## monoclinic ZrO2 (P21/c), N on O's site next to Y on Zr's site, charge -1, spin 1/2, on the O site with 4 Zr at a mean 2.21 Å, about C1 symmetry, nucleus: Zr with 6 O at 2.07 to 2.25 Å and 1 N at 2.25 Å, 2.25 Å from the atom with the most spin
PBEsol on HSE06 geometries results
remark: this charge is never the stable one; the isotropic part lacks core polarization
Zr-91 spin-dipolar hyperfine constant A_dip (A∥ = A_iso + 2A_dip): 0.58 MHz

## HfZrO4 (Pc), N on O's site next to Sr on Hf's site, polar orthorhombic phase, Hf and Zr in alternate (001) planes, charge 0, spin 1/2, on the O site with 2 Hf and 1 Zr at a mean 2.11 Å, about C1 symmetry, nucleus: Zr with 6 O at 1.99 to 2.26 Å and 1 N at 2.19 Å, 2.19 Å from the atom with the most spin
DD-PBE0 on HSE06 geometries results
remark: the isotropic part lacks core polarization
Zr-91 spin-dipolar hyperfine constant A_dip (A∥ = A_iso + 2A_dip): 0.55 MHz